Calculated properties

near-interface As_Si defect on a Si DB site (three N neighbors) in the SiO2/Si3N4 stack, d_int = 2.0 Å (in a-Si3N4, from interface #1) / DFT-HSE06 (remark: one site in one model; one charge is only metastable; the glass itself may hold the carrier; this method missed its lab check) / Fermi level above the amorphous Si3N4 VBM at which charge states 0 and -1 have equal formation energy: 4.61 eV